DFT results

| Compound | Symmetry | Theory | Cell volume per atom [Å3/atom] |
|---|---|---|---|
| ordered Ge₀.₁Si₀.₉ | Cm, #8 | SCAN | 20.2 |